compound; case; method; remark; d_avg of the bonds involved in the stretching mode [angstrom]
amorphous SiO2 with 4.1 OH per nm²; band of the antisymmetric Si-Cl stretch of Cl bonded to Si (3 modes per cell) at the reacting site after the step O-H* + Si2Cl6 → O-Si(SiCl3)Cl2* + HCl (SiCl3 = trichlorosilyl), 1.5 nm² cell; GGA-PBEsol; "one small patch, and a learned potential made the glass; the product may have lower forms"; 2.042
bare Si(001)-2×1; "band of the antisymmetric Si-C stretch of C bonded to four Si (mixed with the motion of the slab's own bonds; twist of SiH2 bonded to C and Si; one mode per cell) at the reacting site after the step Si2H6(g) → Si2H5* + H* (at the two atoms of one dimer (bare Si and bare C)), 2.4 nm² cell"; GGA-PBEsol; the product may have lower forms; 1.944